{"formula": "indium antimonide", "sg": "F-43m", "case": "in the GaSb lattice", "xc": "MACE-MPA-0 (machine-learned potential)", "bulk modulus B [GPa]": 91, "lab value": "unstrained InSb (zincblende, F-43m): bulk modulus 45.6 GPa (ultrasonic)"}
{"formula": "Hf3Ti4N7", "sg": "C2/m", "xc": "PET-OMAD-S (machine-learned potential)", "bulk modulus B [GPa]": 260}
{"formula": "PtCoGe2", "sg": "Pmc21", "xc": "SevenNet-l3i5 (machine-learned potential)", "bulk modulus B [GPa]": 142}
{"formula": "Ba2BiNbO6", "sg": "Fm-3m", "xc": "MACE-MPA-0 (machine-learned potential)", "bulk modulus B [GPa]": 131}